{"formula": "amorphous In-Ga-Zn oxide (In:Ga:Zn = 1:1:4)", "case": "O atom (bonded to 2 In and 2 Zn; 3.49 Å from the defect) at an O vacancy with one H 3.4 Å away (charge -1; as H on metal; the missing O was bonded to 1 Ga and 2 Zn; the metals nearest to the vacant site are Zn at 1.6 Å, Zn at 1.7 Å, Zn at 2.1 Å, Zn at 2.2 Å and Zn at 3.3 Å)", "xc": "HSE06 on r²SCAN geometries", "remark": "such values missed their lab check; a learned potential made the glass; it may ionize in a larger cell; metals trap two of the electrons, and in HSE06 such forms are almost never as stable as charge +1; includes a lasting rearrangement of the glass", "C_Q(¹⁷O) [MHz]": -1.99}